{"compound": "amorphous In-Zn-O with In:Zn = 1:2", "system": "Zn atom (with a share of the trapped electrons; neighbours O at 1.92, 2.03 and 2.09 Å; nearest metal Zn at 2.58 Å; 1.6 Å from the defect) at an O vacancy (charge 0; the missing O was bonded to 3 In and 2 Zn; nearest metals Zn at 1.6 Å, In at 1.9 Å, In at 2.4 Å, Zn at 2.4 Å and In at 2.7 Å)", "method": "r²SCAN ΔSCF", "remark": "not checked against measurements; a learned potential made the glass; includes a lasting rearrangement of the glass", "XPS chemical shift ΔE_b of the Zn 2p level relative to its mean in the defect-free film [eV]": -0.20}
{"compound": "amorphous Al2O3 on amorphous In3GaZn2O8", "system": "Zn atom (bonded to 3 O at 1.84 to 2.02 Å; 3.5 Å from the defect's centre; 0.3 Å into the amorphous In3GaZn2O8 from the interface) at an In vacancy with added 2 H (charge -1; 2.0 Å into the amorphous In3GaZn2O8 from the interface) in a stack", "method": "PBEsol ΔSCF on HSE06 geometries", "remark": "atoms' shifts narrowly missed their lab check; one small model of the interface", "Zn 2p XPS peak shift toward higher binding energy from the average position inside the amorphous In3GaZn2O8 before the defect is introduced [eV]": 0.19, "initial-state contribution to the Zn 2p core-level shift relative to the mean line position inside defect-free amorphous In3GaZn2O8 [eV]": -0.07, "final-state contribution to the Zn 2p core-level shift relative to the mean line inside defect-free amorphous In3GaZn2O8 [eV]": 0.26}
{"compound": "amorphous In-Ga-Zn oxide (In:Ga:Zn = 1:3:2)", "system": "Zn atom (with a share of the trapped electrons; neighbours O at 2.03, 2.10 and 2.16 Å; nearest metal Ga at 2.45 Å; 1.16 Å from the defect) at an O vacancy (charge 0; the missing O was bonded to 1 Ga and 3 Zn; nearest metals Zn at 1.2 Å, Ga at 1.4 Å, Zn at 3.0 Å, Zn at 3.2 Å and Ga at 3.2 Å)", "method": "r²SCAN ΔSCF", "remark": "not checked against measurements; a learned potential made the glass; includes a lasting rearrangement of the glass", "XPS chemical shift ΔE_b of the Zn 2p level relative to its mean in the defect-free film [eV]": 0.26}
{"compound": "alpha-Al2O3", "space_group": "R-3c", "system": "Zn on Al's site next to interstitial Cu, charge 0, atom: Zn with 6 O at 1.89 to 2.33 Å, part of the defect", "method": "PBEsol ΔSCF on r²SCAN geometries", "remark": "such values missed their lab check, which had only other elements", "Zn 2p binding energy minus that of zinc substituting for aluminum in charge state -1 [eV]": 0.79}
{"compound": "amorphous In-Ga-Zn oxide (In:Ga:Zn = 2:1:2)", "system": "Zn atom (neighbours O at 1.92, 1.96, 1.98 and 2.04 Å; nearest metal Ga at 3.25 Å; 3.1 Å from the defect) at interstitial H (charge +1; as a hydroxyl; nearest metals Zn at 2.4 Å, In at 2.7 Å, In at 2.7 Å, In at 2.8 Å and Zn at 2.9 Å)", "method": "r²SCAN ΔSCF", "remark": "not checked against measurements; a learned potential made the glass; without the cell's charged background, about 0.2 eV higher per unit of positive charge", "XPS chemical shift ΔE_b of the Zn 2p level relative to its mean in the defect-free film [eV]": -0.70}
{"compound": "amorphous In-Zn oxide (In:Zn = 2:1)", "system": "Zn atom (neighbours O at 1.94, 1.97, 1.98 and 2.05 Å; nearest metal Zn at 2.49 Å; 3.64 Å from the defect) at interstitial H (charge +1; as a hydroxyl; nearest metals In at 2.6 Å, In at 2.7 Å, In at 2.7 Å, Zn at 2.8 Å and In at 2.9 Å)", "method": "HSE06 ΔSCF on r²SCAN geometries", "remark": "not checked against measurements; a learned potential made the glass; includes a lasting rearrangement of the glass; without the cell's charged background, about 0.2 eV higher per unit of positive charge", "XPS chemical shift ΔE_b of the Zn 2p level relative to its mean in the defect-free film [eV]": 0.48}
{"compound": "a-SiO2 on a-InGaZnO4", "system": "Zn atom (bonded to 4 O at 1.92 to 2.07 Å; 2.4 Å from the defect's centre; 6.1 Å into the amorphous InGaZnO4 from the other interface) at an O vacancy with added H (charge +3; 6.3 Å into the amorphous InGaZnO4 from the interface) in a stack", "method": "PBEsol ΔSCF on HSE06 geometries", "remark": "atoms' shifts narrowly missed their lab check; one small model of the interface; includes a wider rearrangement of the stack; an unsure alignment; atoms move off their sites; the passivant doesn't stay bonded at the defect", "Zn 2p XPS peak shift toward higher binding energy from the average position inside the amorphous InGaZnO4 before the defect is introduced [eV]": 0.54, "initial-state contribution to the Zn 2p core-level shift relative to the mean line position inside defect-free amorphous InGaZnO4 [eV]": 0.77, "final-state contribution to the Zn 2p core-level shift relative to the mean line inside defect-free amorphous InGaZnO4 [eV]": -0.23}
{"compound": "amorphous In-Ga-Zn-O (In:Ga:Zn = 1:3:6)", "system": "Zn atom (with a share of the trapped electrons; neighbours O at 1.95, 2.06 and 2.10 Å; nearest metal Zn at 2.42 Å; 2.85 Å from the defect) at interstitial H (charge -1; as a hydroxyl; nearest metals Zn at 2.6 Å, Zn at 2.7 Å, Zn at 2.9 Å, Ga at 3.0 Å and In at 3.2 Å)", "method": "HSE06 ΔSCF on r²SCAN geometries", "remark": "not checked against measurements; a learned potential made the glass; it may ionize in a larger cell; metals trap two of the electrons, and in HSE06 such forms are almost never as stable as charge +1; without the cell's charged background, about 0.2 eV higher per unit of positive charge", "XPS chemical shift ΔE_b of the Zn 2p level relative to its mean in the defect-free film [eV]": -0.29}
{"compound": "low-density a-InGaZnO4 model with ρ = 5.53 g·cm⁻³", "system": "Zn atom (neighbours O at 1.91, 1.96, 1.98 and 2.18 Å; nearest metal Ga at 2.78 Å; 3.26 Å from the defect) at an O vacancy (charge +2; the missing O was bonded to 1 In, 1 Ga and 2 Zn; nearest metals Zn at 1.5 Å, Ga at 2.3 Å, In at 2.4 Å, Ga at 3.2 Å and Zn at 3.3 Å)", "method": "HSE06 ΔSCF on r²SCAN geometries", "remark": "not checked against measurements; a learned potential made the glass; without the cell's charged background, about 0.2 eV higher per unit of positive charge", "XPS chemical shift ΔE_b of the Zn 2p level relative to its mean in the defect-free film [eV]": -0.22}
{"compound": "amorphous In-Ga-Zn-O (In:Ga:Zn = 2:1:3)", "system": "Zn atom (neighbours O at 1.99, 2.01 and 2.06 Å; H at 1.56 Å; nearest metal Zn at 3.03 Å; 1.56 Å from the defect) at an O vacancy holding two H (charge 0; as two H on metals; the missing O was bonded to 3 In and 1 Zn; nearest metals In at 2.0 Å, In at 2.1 Å, Zn at 2.5 Å, In at 2.6 Å and Zn at 3.2 Å)", "method": "r²SCAN ΔSCF", "remark": "not checked against measurements; a learned potential made the glass", "XPS chemical shift ΔE_b of the Zn 2p level relative to its mean in the defect-free film [eV]": -0.16}
{"compound": "amorphous Ga-Zn oxide (Ga:Zn = 1:1)", "system": "metal atom (of those within 4 Å) whose 1s level changes most at an O vacancy (charge +2)", "method": "HSE06 ΔSCF on r²SCAN geometries", "remark": "not checked against measurements; a learned potential made the glass; without the cell's charged background, about 0.2 eV higher per unit of positive charge; most sites include a lasting rearrangement of the glass", "Zn 2p ⟨ΔE_b⟩ over 27 Zn sites (zero at the mean Zn binding energy of the film without defects) [eV]": 0.52, "lowest Zn 2p binding energy shift among 27 Zn sites with respect to the Zn average in the defect-free film [eV]": -0.62, "Zn 2p core-level shift (CLS) from the mean Zn 2p BE of the defect-free film, maximum across the 27 sites that are Zn [eV]": 1.42, "average Zn 2p binding energy shift of the 7 Zn atoms coordinated by 3 O, with respect to the Zn average in the defect-free film [eV]": 0.92, "average Zn 2p binding energy shift of the 20 Zn atoms coordinated by 4 O, with respect to the Zn average in the defect-free film [eV]": 0.39}
{"compound": "zinc blende gallium arsenide", "space_group": "F-43m", "system": "(Zn_Ga–Li_i) defect complex, charge 0, atom: Zn with 4 As at 2.43 to 2.50 Å and 1 Li at 2.79 Å, part of the defect", "method": "r²SCAN ΔSCF", "remark": "such values missed their lab check, which had only other elements; one k-point can split like atoms by about 0.3 eV", "Zn 2p binding energy minus that of zinc substituting for gallium in charge state -1 [eV]": 0.36, "initial-state contribution to the Zn 2p core-level shift relative to substitutional Zn on the Ga site in charge state -1 [eV]": 0.37, "final-state relaxation contribution to the Zn 2p BE shift (reference: Zn on the Ga sublattice at charge -1) [eV]": -0.01}